Simulation summary

Q: What does scalar-relativistic r²SCAN give for an isolated pair of neutral Br and Pd atoms (lowest electronic state found, classical scattering by the repulsive part of the potential, by centre-of-mass energy) (remark: not checked against measurements)?
A: The momentum-transfer cross section at 100 eV is 4.51 Å², the momentum-transfer cross section at 300 eV is 2.95 Å², the momentum-transfer cross section at 1000 eV is 1.65 Å² and the momentum-transfer cross section at 3000 eV is 0.863 Å².

Q: What does r²SCAN+rVV10//rev-vdW-DF2 give for Ni(CH3CH(CH3)NC(CH2)NCH(CH3)CH3) on the Si-terminated NiSi2(111) surface (remark: the same calculation in rev-vdW-DF2 missed its lab check)?
A: The formation energy relative to Ni(s), CH4(g), NH3(g) and H2(g) is 6.46 eV.

Task: estimate the PW6B95-D3(BJ)//ωB97X-D3(BJ) result for the reactant complex of the gas-phase abstraction Ru(CH2CHCHCH2)(PhEt) + Cl → Ru(cyclo[C(CH2CH2)CHCHCHCHCH])(CH2CHCHCH2) + HCl (doublet; PhEt: ethylbenzene) (remark: not checked against measurements).
Answer: 298 K enthalpy referenced to the isolated reactants -170.6 kJ mol⁻¹

Task: estimate the PBEsol ΔSCF on r²SCAN+rVV10 geometries result for a surface Ru atom (bonded to 6 Al and 4 Ru, and to C and Al of the adsorbate; 0.2 Å above the adsorbate-free surface's top heavy atom; one of 2 alike) beside intact adsorbed AlMe3 on clean RuAl(110) slab (areal coverage of 1.00 per square nanometer) (remark: its lab check passed, but had no case like this; its calibration, in a metal, may not carry over).
Answer: binding energy Eb of the ruthenium 3d5/2 level with respect to the Fermi energy after calibration to one experimental line 278.90 eV

Task: estimate the rev-vdW-DF2 on r²SCAN+rVV10 geometries result for the reaction Si-C + HCl → Si-Cl + H-C of one molecule with one Si-C bond in amorphous Si36N22C28H54 (SiCN:H, [H] = 39 at.%) (Si–C scission at a site chosen as representative, 1.85 Å bond, target Si bound to 1 H, 1 N and 2 C, leaving-group C to 1 H and 3 Si at 106°, 110° and 116° to the cleaved bond) (remark: barely checked against measurements; the glass is a bond-switching model; probably about 0.2 eV too low, to judge by coupled cluster on molecules; the highest of 2 saddles).
Answer: transition-state energy relative to the gas-phase molecule and pristine glass 1.99 eV and barrier to reaction from the molecule's energetically most favourable state beside the bond 2.16 eV

Task: estimate the transition-state theory on rev-vdW-DF2//r²SCAN+rVV10 result for the reaction O-H* + Ru(PhEt)(Et-chd) → O-Ru(PhEt)(Et-chd·H)* (Ru(PhEt)(Et-chd) = (1-ethyl-1,4-cyclohexadiene)(ethylbenzene)ruthenium) at a full inhibitor layer of (dimethylamino)trimethylsilane (bound by SiMe3(NMe2) + H* → SiC3H9* + C2H7N; 0.7 per nm²) on methylated amorphous SiO2 (a model of SiOCH), with 2.8 Si-CH3 and 1.4 OH per nm² (1.45 nm² cell, gas at 10 Pa) (remark: not checked against measurements; a spectator ligand has slipped on or left its metal; one patch of a glass that a learned potential made; the slab may have a lower form; with estimated vibrations).
Answer: common logarithm of the rate coefficient for the reverse process (per second) at 250 °C 0.8

Q: What does a mean-field microkinetic model on optB88-vdW//rev-vdW-DF2 (worse than guessing on published processes) give for thermal ALD of Ru on Ru(0001) from Ru(C6H6)(tmm), then NH3, then H2 (doses: 10 Pa for 2 s then 100 Pa for 10 s then 100 Pa for 10 s, with 5 s purges, tmm: trimethylenemethane) (remark: this model missed its lab check; the model has no sink for the precursor's carbon, so any that stays limits growth; no growth of Ru, with solid C favoured; that may be false, as this functional puts deposition too far uphill; not yet steady)?
A: The net areal density of Ru atoms added per cycle at 100 °C is 0.039 atoms/nm² and the net areal density of Ru atoms added per cycle at 200 °C is 0.017 atoms/nm².

Task: estimate the harmonic transition-state theory on RPBE//rev-vdW-DF2 result for the reaction AlCpCl2* → AlCl2* + (Cp)* on Al/Ir-terminated IrAl(110).
Answer: log10 of the forward rate coefficient in s⁻¹ at 200 °C 6.2, log10 of the forward rate coefficient in s⁻¹ at 300 °C 7.7, log10 of the forward rate coefficient in s⁻¹ at 400 °C 8.7, log10 kb (s⁻¹ per site, unit coverages) at 300 °C 5.1 and log10 of the reactive sticking coefficient at 300 °C -0.5

Task: estimate the DD-PBE0 on HSE06 geometries result for the vacancy–F complex (VAl–FO) in sapphire (Al2O3) (charge -1, spin 1/2, about C1 symmetry, nucleus: O with 3 Al at 1.76 to 1.84 Å, 3.13 Å from the atom with the most spin).
Answer: ¹⁷O Fermi contact term -3.67 MHz, oxygen-17 anisotropic hyperfine constant b, defined by A∥ = a + 2b -2.63 MHz, nuclear quadrupole coupling constant of ¹⁷O 2.55 MHz and spin-up minus spin-down electron count in the atom's Voronoi cell 0.013 electrons

Q: What does optB88-vdW//rev-vdW-DF2 give for the NH2 + O → NH + OH reaction with all species adsorbed on Al/Co-terminated CoAl(110) (remark: not checked against measurements)?
A: The reaction energy relative to isolated adsorbed species, without coadsorbate interactions is 0.11 eV.

Q: What does scalar-relativistic Hartree-Fock give for a single gas-phase pair of neutral Ar and Sc atoms (lowest state found, E(AB) − E(A) − E(B)) (remark: not checked against measurements)?
A: The interaction potential at an internuclear distance of 1.8 Å is 6.518 eV, the interaction potential at an internuclear distance of 2 Å is 3.370 eV, the interaction potential at an internuclear distance of 2.2 Å is 1.871 eV, the interaction potential at an internuclear distance of 2.4 Å is 1.158 eV, the interaction potential at an internuclear distance of 2.6 Å is 0.781 eV and the interaction potential at an internuclear distance of 2.8 Å is 0.559 eV.

Q: What does DFT (LDA) give for anatase-type TiO2 containing 1 oxygen vacancy and 2 Ti-site Gd for every 16 formula units (lowest-energy configuration found, zero stress, space group P1, axes of the ideal anatase cell with a ≤ b) (remark: not checked against measurements; the anatase cell is probably only metastable)?
A: The lattice parameter along the a axis is 3.746 angstrom, the b is 3.773 angstrom, the lattice constant c is 9.983 angstrom, the Vf.u. is 35.28 Å3 and the maximum absolute deviation of the lattice angles α, β, γ from 90° is 0.3 °.

Q: What does PBE0-D3(BJ)/SMD//B3LYP-D4 give for the reaction in which solvent water hydrolyzes the Zr–N bond of a ZrF3-NHZr(OH)3 cluster mimicking an oxidized zirconium nitride surface (microsolvated by 3 additional waters, hydrolysis in pure water) (remark: this method missed its lab check; includes the metal's uptake of water; the metal may hold too few waters; forms with a further bridge, which can be much lower, were left out)?
A: The G(reactant complex) − G(separated reactants) at 25 °C is -147.0 kJ mol⁻¹, the free energy barrier to Zr–N bond breaking measured from the isolated reactants at 25 °C is -85.0 kJ mol⁻¹ and the Gibbs energy ΔG of the post-reactive complex relative to the reactants at infinite separation (25 °C) is -192.3 kJ mol⁻¹.

Task: estimate the B3LYP-D4/C-PCM result for the first transition state in the aqueous cleavage of the Si-N bond of SiF3-N(SiH3)2 (a cluster model of silicon nitride) by HF with H3O⁺ (3 further explicit waters, etchant at 1 mol/L, its parts already together, associative path; at this point: Si-F forms and H transfer).
Answer: Si–N distance to the leaving group 1.686 angstrom, unsigned wavenumber of the imaginary mode 100 cm-1, length of the forming Si–F bond 2.387 angstrom and ∠(incoming group···central atom–leaving group) 82 °

Q: What does CCSD(T)//ωB97X-D3(BJ) give for electron-impact cracking of RuOBr4 gas to RuBr4⁺ + O + 2e⁻ (remark: not checked against measurements; some of this molecule's thresholds have a large triples correction)?
A: The thermodynamic threshold (T = 0 K) is 12.55 eV.

Q: What does HSE06 on r²SCAN geometries give for an O atom (bonded to 2 In, 1 Ga and 1 Zn; 3.07 Å from the defect) at an O vacancy holding two H (charge +2; as one H on metal and a hydroxyl; the missing O was bonded to 1 Ga and 3 Zn; nearest metals Zn at 1.8 Å, Zn at 1.9 Å, Zn at 2.7 Å, Ga at 3.1 Å and In at 3.4 Å) in amorphous InGaZnO4 (remark: such values missed their lab check; a learned potential made the glass)?
A: The ¹⁷O QCC (C_Q) is -1.45 MHz.